amorphous-phase InGaZnO4, Ga atom (bonded to 4 O; 3.84 Å from the defect) at an O vacancy (charge +2; the missing O was bonded to 2 Ga and 1 Zn; nearest metals Zn at 1.9 Å, Ga at 2.1 Å, Ga at 2.7 Å, In at 3.6 Å and Ga at 3.8 Å) by DFT-r2SCAN (remark: such values missed their lab check; a learned potential made the glass; includes a lasting rearrangement of the glass) → NQCC C_Q for Ga-71 12.9 MHz, electric field gradient asymmetry parameter 0.18
amorphous ternary oxide containing indium and gallium in a mole ratio of 1 to 5, Ga atom (bonded to 5 O; 3.62 Å from the defect) at interstitial H (charge -1; as H on metal; nearest metals Ga at 1.5 Å, Ga at 2.5 Å, In at 2.5 Å, Ga at 3.0 Å and Ga at 3.2 Å) by DFT-r2SCAN (remark: such values missed their lab check; a learned potential made the glass; usually not the lowest form at this charge; includes a lasting rearrangement of the glass) → NQCC C_Q for Ga-71 22.4 MHz, electric field gradient asymmetry parameter 0.52
amorphous 2:3:1 indium-gallium-zinc oxide, Ga atom (bonded to 5 O; 2.81 Å from the defect) at interstitial H (charge -1; as a hydroxyl; nearest metals Zn at 2.5 Å, Ga at 2.5 Å, Ga at 2.6 Å, Ga at 2.8 Å and Ga at 3.2 Å) by DFT-r2SCAN (remark: such values missed their lab check; a learned potential made the glass; metals trap two of the electrons, and in HSE06 such forms are almost never as stable as charge +1) → NQCC C_Q for Ga-71 -12.3 MHz, electric field gradient asymmetry parameter 0.53
amorphous 5:1:3 indium-gallium-zinc oxide, Ga atom (bonded to 4 O; 3.25 Å from the defect) at interstitial H (charge +1; as a hydroxyl; nearest metals Ga at 2.4 Å, Zn at 2.5 Å, Zn at 2.6 Å, Zn at 3.1 Å and Ga at 3.2 Å) by HSE06 on r2SCAN geometries (remark: such values missed their lab check; a learned potential made the glass; includes a lasting rearrangement of the glass) → NQCC C_Q for Ga-71 -13.2 MHz
amorphous-phase Ga2O3, Ga atom (bonded to 4 O at 1.81 to 1.90 Å) (the lower in coupling of 2 such), quenched sample no. 1, free of defects by HSE06 on r2SCAN geometries (remark: such values missed their lab check; a learned potential made the glass) → NQCC C_Q for Ga-71 -23.3 MHz
amorphous In-Ga-Zn oxide (In:Ga:Zn = 1:3:2), Ga atom (bonded to 4 O; 2.37 Å from the defect) at an O vacancy holding two H (charge +2; as one H on metal and a hydroxyl; the missing O was bonded to 2 In and 1 Ga; nearest metals Ga at 1.9 Å, In at 2.1 Å, In at 2.2 Å, Ga at 3.2 Å and Ga at 3.2 Å) by HSE06 on r2SCAN geometries (remark: such values missed their lab check; a learned potential made the glass) → NQCC C_Q for Ga-71 -20.2 MHz
amorphous In-Ga-Zn oxide (In:Ga:Zn = 3:1:1), Ga atom (bonded to 4 O at 1.81 to 1.87 Å) (the lower in coupling of 2 such), defect-free, quenched sample 3 by LAK on r2SCAN geometries (remark: such values missed their lab check; a learned potential made the glass) → NQCC C_Q for Ga-71 -11.8 MHz
amorphous 4:2:3 indium-gallium-zinc oxide, Ga atom (bonded to 4 O; 2.42 Å from the defect) at an O vacancy (charge +2; the missing O was bonded to 1 In, 1 Ga and 1 Zn; nearest metals Zn at 2.1 Å, Ga at 2.4 Å, In at 2.5 Å, In at 3.0 Å and Zn at 3.0 Å) by LAK on r2SCAN geometries (remark: such values missed their lab check; a learned potential made the glass) → NQCC C_Q for Ga-71 31.0 MHz
amorphous ternary oxide containing indium and gallium in a mole ratio of 1 to 1, Ga atom (bonded to 6 O at 1.91 to 2.12 Å), quenched sample no. 2, free of defects by DFT-r2SCAN (remark: such values missed their lab check; a learned potential made the glass) → NQCC C_Q for Ga-71 7.6 MHz, electric field gradient asymmetry parameter 0.35
amorphous ternary oxide containing gallium and zinc in a mole ratio of 2 to 1, Ga atom (with a share of the trapped electrons; neighbours O at 1.84, 1.93 and 1.99 Å; nearest metal Ga at 2.61 Å; 1.45 Å from the defect) at an O vacancy (charge 0; the missing O was bonded to 3 Ga; nearest metals Ga at 1.4 Å, Ga at 1.6 Å, Ga at 2.3 Å, Ga at 3.4 Å and Zn at 3.4 Å) by LAK on r2SCAN geometries (remark: such values missed their lab check; a learned potential made the glass) → NQCC C_Q for Ga-71 -27.0 MHz, electric field gradient asymmetry parameter 0.71
amorphous ternary oxide containing indium and gallium in a mole ratio of 1 to 2, Ga atom (bonded to 4 O; 3.98 Å from the defect) at an O vacancy (charge 0; the missing O was bonded to 4 Ga; nearest metals Ga at 1.8 Å, Ga at 2.1 Å, Ga at 2.3 Å, Ga at 2.3 Å and Ga at 3.2 Å) by HSE06 on r2SCAN geometries (remark: such values missed their lab check; a learned potential made the glass) → NQCC C_Q for Ga-71 -12.8 MHz
amorphous 1:4:1 indium-gallium-zinc oxide, Ga atom (bonded to 4 O; 3.56 Å from the defect) at interstitial H (charge -1; as a hydroxyl; nearest metals Ga at 2.4 Å, Ga at 2.4 Å, Ga at 2.5 Å, In at 2.7 Å and In at 2.9 Å) by LAK on r2SCAN geometries (remark: such values missed their lab check; a learned potential made the glass; metals trap two of the electrons, and in HSE06 such forms are almost never as stable as charge +1; includes a lasting rearrangement of the glass) → NQCC C_Q for Ga-71 22.4 MHz